Calculated properties

formula & symmetry & functional & density of states N(E) averaged over approximately E$_F$ ± 0.4 eV [states/eV per atom] \\
\hline
orthorhombic TiNb$_2$Al$_9$ & Fmmm & HSE06 hybrid DFT & 0.225 \\